At the LDA level, layered hexagonal (held flat) GaN with Mg on 16.7% of the cation sites and Hf on 16.7% of the cation sites (clamped to the wurtzite phase's (0001) plane at -2% biaxial strain, one quasi-random Ga32Mg8Hf8N48 cell) (remark: not checked against measurements) shows an energy relative to the wurtzite film of 459.7 meV per formula unit.